According to B2GP-PLYP-D3(BJ)//ωB97X-D3(BJ), the gas-phase dissociation Ta(NtBu)(OH)3 → Ta(NtBu)(OH)2 + OH (remark: not checked against measurements) has a ΔE_diss(0 K) of 5.46 eV. At the B2GP-PLYP-D3(BJ)//ωB97X-D3(BJ) level, the gas-phase dissociation ZnCl(NEtMe) → Zn(NEtMe) + Cl (remark: not checked against measurements) shows a ΔE_diss(0 K) of 4.57 eV.